Computed values

According to r2SCAN+U, BiCrTaO6 in Cmm2 has an elastic constant (C11) of 414 GPa, an elastic constant (C12) of 18.1 GPa, an elastic constant (C13) of 148 GPa, an elastic constant (C22) of 385 GPa, an elastic constant (C23) of 113 GPa and an elastic constant (C33) of 395 GPa. At the r2SCAN level, the Sr-Ir-Al compound Sr$_{2}$Ir$_{3}$Al$_{9}$ in No. 63 shows an elastic constant (C44) of 64.3 GPa, an elastic constant (C55) of 68.7 GPa and an elastic constant (C66) of 73.0 GPa. According to r2SCAN+rVV10, C8H8O14P2Sn4 in P21/c has an elastic constant (C11) of 40.5 GPa, an elastic constant (C12) of 14.2 GPa, an elastic constant (C13) of 10.0 GPa, an elastic constant (C22) of 44.4 GPa, an elastic constant (C23) of 9.4 GPa and an elastic constant (C33) of 42.7 GPa. At the r2SCAN level, K$_{2}$C$_{3}$O$_{3}$N$_{3}$H in No. 63 shows an elastic constant (C44) of 3.2 GPa, an elastic constant (C55) of 10.4 GPa and an elastic constant (C66) of 18.6 GPa. According to r2SCAN+rVV10, the potassium plutonium oxide K$_{8}$PuO$_{6}$ in No. 148 has an elastic constant (C15) of 0.0 GPa. At the r2SCAN level, the scandium indium nitride Sc$_{3}$InN$_{2}$ in No. 194 shows an elastic constant (C11) of 273 GPa, an elastic constant (C12) of 77.1 GPa, an elastic constant (C13) of 53.7 GPa, an elastic constant (C33) of 255 GPa and an elastic constant (C44) of 81.5 GPa. At the r2SCAN level, the barium tantalum oxide BaTa$_{5}$O$_{8}$ in No. 83 shows an elastic constant (C11) of 299 GPa, an elastic constant (C12) of 162 GPa, an elastic constant (C13) of 80.9 GPa, an elastic constant (C33) of 575 GPa, an elastic constant (C44) of 93.3 GPa and an elastic constant (C66) of 67.7 GPa. According to r2SCAN, Ag8SiS6 in Pna21 has an elastic constant (C44) of 16.3 GPa, an elastic constant (C55) of 16.3 GPa and an elastic constant (C66) of 8.9 GPa.